First-principles data

NaMgCuH4 in P21/m; DFT (r2SCAN); copper 3d occupation number per atom: 9.8; centre of gravity of the occupied Cu 3d states with respect to the top of the valence band: -2.48 eV; hydrogen 1s occupation number per atom: 1.5; centre of gravity of the occupied H 1s states with respect to the top of the valence band: -3.65 eV